Computed values

an As dangling bond (backed by two Ga and one In) near the interface of Al2O3 on In0.5Ga0.5As(110), 1.1 Å into the In0.5Ga0.5As from interface 2, the lower (110) face of In0.5Ga0.5As against Al2O3, total charge 0, reaction: As-H → bare As + H on a nearby anion | RPBE (remark: one path at one site in one model; an end point may not be fully relaxed; the path dips below its start; not checked against measurements) | energy of the final state relative to the initial state: 0.33 eV
a Ge dangling bond (backed by two Si and one Ge) near the interface of SiO2 on relaxed Si0.25Ge0.75(001), 1.4 Å into the Si0.25Ge0.75 from interface 1, total charge 0, reaction: Ge• + NH3 → Ge-NH2 + H | r²SCAN (remark: one path at one site in one model; the released atom ends up bonded, not free; an end point may not be fully relaxed; the path dips below its start; the products have a lower arrangement; not checked against measurements) | energy of the final state relative to the initial state: 0.83 eV
intact Si-O bond near the interface of HfO2/SiO2 on Si-strained Si0.75Ge0.25(001), 0.5 Å into the amorphous SiO2 from interface 1, the upper (001) face of Si0.75Ge0.25 against SiO2, total charge 0, reaction: Si-O + H2O → Si-OH + H-O | HISS (remark: one path at one site in one model; the molecule starts bonded to another atom; may include a change elsewhere in the stack; the end differs between HSE06 and r2SCAN; not checked against measurements) | energy of the final state relative to the initial state: 1.63 eV
an O vacancy near the interface of amorphous La2O3 on amorphous HfO2, 0.5 Å into the amorphous HfO2 from interface 1, total charge +1, reaction: H in the O vacancy → the vacancy + H on a nearby anion | HSE06 (remark: one path at one site in one model; not checked against measurements) | energy of the final state relative to the initial state: 2.65 eV